Computed values

PBE0-D3(BJ) run on gas-phase reaction AlH2(iBu) → AlH3 + Me2C=CH2 (remark: the same calculation in ωB97M-V missed its lab check; the saddle lies below the separated products) finished: enthalpy of activation at 298 K (one step) = 85.5 kJ/mol, entropy of activation at 298 K and 1 bar (one step) = -17 J/(mol K)
HSE run on c-boron nitride, sodium substitutional on boron (Na_B) finished: free-to-bound emission linewidth at 300 K (electron capture in charge state -1) = 0.66 eV
rev-vdW-DF2 run on Mo(111) surface reaction step N(CH3)2(s) + NH3(s) → HN(CH3)2(s) + NH2(s), with (s) denoting an adsorbed surface species finished: nitrogen-hydrogen distance in the activated complex (bond being broken) = 1.28 Å, TS N···H distance (bond formation) = 1.35 Å, imaginary frequency of the transition state (magnitude, rigid slab) = 1114 cm-1, transition-state net Bader charge of the adsorbate = -0.54 e, zero-point energy correction to the forward activation energy = -0.10 eV
a collision-limit estimate on ωB97M(2)//PBE0-D3(BJ) run on gas-phase reaction InF2Cl → InFCl + F (remark: not checked against measurements) finished: upper-bound log10 k(p→∞) at 200 °C, with k in s⁻¹ = -30.5, upper-bound log10 k(p→∞) at 300 °C, with k in s⁻¹ = -22.2, upper-bound log10 k(p→∞) at 400 °C, with k in s⁻¹ = -16.3
B3LYP-D4/C-PCM with no outer waters run on [CrCl2(H2O)4]+ (solvent: water), octahedral, S = 3/2 finished: oxygen–hydrogen bond length for the most positive hydrogen = 0.974 Å, ZPE = 270.8 kJ/mol, coordination number of the Cr center = 6
rev-vdW-DF2 run on adlayer of TaCp on Si-terminated TaSi2(10-12), 2.04 nm² surface supercell (remark: not checked against measurements) finished: ΔEf per adsorbate at 0.5 nm^-2 vs. Ta(s), CH4(g), H2(g), mean = 3.57 eV, ΔEf per adsorbate at 1.0 nm^-2 vs. Ta(s), CH4(g), H2(g), mean = 3.58 eV, ΔEf per adsorbate at 1.5 nm^-2 vs. Ta(s), CH4(g), H2(g), mean = 3.72 eV
ωB97X-D3(BJ) run on product complex of the vapor-phase ligand redistribution HfF4 + SiH2Cl2 → HfClF3 + SiH2ClF, total electron spin 0 finished: S − ΣS(free reactants) at 298 K, 1 bar = -131.7 J/(mol K), net Hirshfeld charge on the first reactant moiety = -0.06 e
ωB97M-V//ωB97X-D3(BJ) run on the gas-phase dissociative ionization e⁻ + nBuNH2 → CH3CH2CH2CHNH2 + H⁺ + 2 e⁻, parent molecule: butylamine finished: thermochemical threshold at 0 K = 17.32 eV
r²SCAN run on am-Ga2O3, O atom (bonded to 4 Ga; 2.87 Å from the defect) at an O vacancy (charge 0; the missing O was bonded to 2 Ga; nearest metals Ga at 1.3 Å, Ga at 1.6 Å, Ga at 3.0 Å, Ga at 3.5 Å and Ga at 3.7 Å) (remark: such values missed their lab check; a learned potential made the glass; includes a lasting rearrangement of the glass; the sign means little, as η is near 1) finished: ¹⁷O quadrupolar coupling constant C_Q = 1.88 MHz, η (EFG) = 0.95
rev-vdW-DF2 run on CH3CHC/C49-TiSi2(021) (Si-terminated, a < c < b) finished: nearest surface Si distance from adsorbate C = 1.84 Å, nearest surface Ti distance from adsorbate C = 2.27 Å, adsorbate C–C bond length = 1.51 Å, d_C–H of the adsorbed species = 1.10 Å
CCSD(T)//ωB97X-D3(BJ) run on the gas-phase dissociative electron attachment e⁻ + AlH2(nBu) → AlH2 + nBu⁻ (remark: not checked against measurements) finished: thermochemical threshold at 0 K = 3.32 eV
PBE0-D3(BJ)//ωB97X-D3(BJ) run on reaction GeH3F(g) + e⁻ → GeH3(g) + F⁻(g) (remark: not checked against measurements) finished: thermochemical threshold at 0 K = 1.97 eV
r2SCAN + Boltzmann transport with a constant mean free path run on SrPtSn (space group No. 62), r²SCAN meta-GGA geometry, axes labelled c, a, b from longest to shortest (remark: this method missed its lab check; the mean Hall coefficient's sign depends on the scattering that is assumed; the bands' parts of the mean Hall coefficient nearly cancel, so unequal scattering could change even its sign) finished: ordinary Hall coefficient for B ∥ a and ωcτ ≪ 1 at 295 K (RH < 0 for electrons) = 2.14 ×10⁻¹⁰ m³/C, ordinary Hall coefficient R0 at 295 K in a weak field parallel to b (negative for electron-like carriers) = -1.89 ×10⁻¹⁰ m³/C, ordinary weak-field Hall coefficient at 295 K with the field along the c axis (negative for electron-like carriers) = -0.607 ×10⁻¹⁰ m³/C, direction-averaged initial slope dρ_H/dB of the ordinary Hall resistivity at 295 K (negative if electron-like) = -0.118 ×10⁻¹⁰ m³/C
PBE0-D3(BJ) run on gaseous MgCpI finished: permanent dipole moment = 2.89 D, highest occupied molecular orbital (HOMO) energy = -7.13 eV, theoretical E_gap (HOMO-LUMO) = 6.22 eV, zero-point vibrational energy = 222.7 kJ/mol, molar entropy under standard conditions of pressure, 298 K = 351 J/(mol K), ω of the strongest IR band (harmonic) = 810 cm-1
r²SCAN run on amorphous mixed oxide of indium, gallium and zinc in the atomic proportions 3:1:2, O atom (bonded to 1 Ga and 2 Zn; 3.90 Å from the defect) at interstitial H (charge -1; as a hydroxyl; nearest metals Zn at 2.2 Å, In at 2.4 Å, In at 2.6 Å, In at 2.7 Å and Ga at 3.0 Å) (remark: such values missed their lab check; a learned potential made the glass; metals trap two of the electrons, and in HSE06 such forms are almost never as stable as charge +1) finished: ¹⁷O quadrupolar coupling constant C_Q = 3.95 MHz, η (EFG) = 0.34
r2SCAN on HSE06 geometries run on InGaZnO4 (space group P2/m), W on In's site next to a vacancy of In, Ga and Zn ordered in rows, charge +1, spin 1/2, on the In site with 6 O at a mean 2.19 Å and the In site with 6 O at a mean 2.19 Å, about C1 symmetry, nucleus: Zn with 5 O at 1.97 to 2.20 Å, 2.02 Å from the atom with the most spin finished: ⁶⁷Zn quadrupolar coupling constant CQ = -9.86 MHz, Voronoi spin population of the atom = 0.024 electrons
r²SCAN run on amorphous In-Ga-Zn oxide (In:Ga:Zn = 2:1:2), O atom (bonded to 2 In and 1 Zn; 3.37 Å from the defect) at an O vacancy holding one H (charge +1; as H on metal; the missing O was bonded to 3 In; nearest metals In at 2.1 Å, In at 2.1 Å, In at 2.6 Å, In at 3.3 Å and Zn at 3.5 Å) (remark: such values missed their lab check; a learned potential made the glass) finished: ¹⁷O quadrupolar coupling constant C_Q = -3.10 MHz, η (EFG) = 0.24
TASK on r2SCAN geometries run on β-Ga2O3 (C2/m) with 4.17% Si occupancy of the Ga sublattice (N_Si = 1.6×10²¹ cm⁻³), periodic neutral impurity centers of C1h symmetry, 4 O in the first coordination shell, pristine r2SCAN lattice vectors, non-SOC calculation (remark: the same calculation in HSE06 missed its lab check) finished: Burstein–Moss shift ΔEBM (undoped host, rigid bands, same electron concentration) = 1.293 eV, rigid-band electron optical effective mass of the undoped host at equal carrier density = 0.492 m_e, unscreened plasma frequency ħω_p (rigid-band model of the undoped host, same electron density) = 2.11 eV
ωB97M-V//ωB97X-D3(BJ) run on product complex of the gas-phase reaction Al(CH3CH(CH3)O)(CH3)2 + Si(OH)(NH2)3 → Al(OSi(NH2)3)(CH3)2 + CH3CH(CH3)OH, singlet; second reactant: a molecular model of a silanol on nitride; surface modeled: silicon nitride (remark: not checked against measurements) finished: ΔH(298 K) relative to separated reactants = -147.1 kJ/mol
PBEsol with a finer k-mesh on r2SCAN+rVV10 geometries run on a shorted capacitor of wurtzite AlN (0001) between B-ended ZrB2(0001) electrodes, 8 cation planes thick, AlB2-type ZrB2 strained to fit the film, abrupt single-domain model (remark: the same calculation in r2SCAN+rVV10 missed its lab check; includes any change in the interface's bonding) finished: change in electron Schottky barrier height on polarization reversal (P away from minus toward the electrode) = -1.39 eV
r2SCAN on HSE06 geometries run on Ge (germanium), fluorine-vacancy pair (F_i–Va_Ge), at the measured lattice, charge -2, spin 1/2, about C1 symmetry, nucleus: Ge with 4 Ge at 2.45 to 2.49 Å, 7.57 Å from the atom with the most spin (remark: probably depends on the cell's size; sensitive to the k-mesh) finished: Voronoi spin population of the atom = 0.033 electrons
scalar-relativistic r2SCAN run on two-atom system of uncharged N and Cl in free space, lowest-energy spin-unrestricted solution found finished: net unpaired electron count at an internuclear distance of 0.1 Å = 2, net unpaired electron count at an internuclear distance of 0.125 Å = 2, net unpaired electron count at an internuclear distance of 0.15 Å = 0.00, net unpaired electron count at an internuclear distance of 0.2 Å = 0.00, net unpaired electron count at an internuclear distance of 0.25 Å = 0.00, net unpaired electron count at an internuclear distance of 0.3 Å = 0.00
rev-vdW-DF2 run on surface reaction CH2C(O)CHCC(CC)CC_ads → CH2C(O)CHCC(C)CC_ads + C_ads over Ru(10-11) finished: C–C separation in the transition state of the bond undergoing scission = 1.85 Å, imaginary frequency of the transition state (magnitude, rigid slab) = 458 cm-1, transition-state net Bader charge of the adsorbate = -2.49 e, zero-point energy correction to the forward activation energy = -0.08 eV
optB88-vdW//rev-vdW-DF2 run on reaction Al(N(CH3)2)2(EtCp)* → Al(N(CH3)2)2* + (EtCp)* on Al/Ni-terminated NiAl(110) (remark: this method puts whole depositions too far uphill) finished: surface reaction energy ΔE, each adsorbate in its own cell = 0.27 eV